Computed values

According to r2SCAN, PdAu$_3$Ga$_6$ (space group P3m1, No. 156) has a volume per atom of 18.3 A^3/atom.